La2Ag3GaAl4 [No. 115], neutral point defect Va_Al (site 3 of 3), relative to the pure elements, supercell of 30 atoms; DFT-PBEsol; formation energy: 1.58 eV
SnGe7Si4 [Pm], neutral Ge vacancy (site 4 of 7), 24-atom cell, from the pure elements; DFT-PBEsol (remark: doubtful); formation energy: 2.45 eV